Pb3Sb2O8 [C2/m], +1.5% biaxial strain in the (001) plane by rev-vdW-DF2 → cell volume per atom 16.5 A^3/atom
Pb3HgSe4 [P1] by SCAN (remark: doubtful) → hole effective mass (harmonic mean over directions) 0.172 m_e
CaAl2Sb [P4/mmm] by rev-vdW-DF2 → cell volume per atom 22.6 A^3/atom
C9H6FNO3Se [P-1], fixed C9H6FNO3S cell by HSE12s → calculated band-gap energy 3.90 eV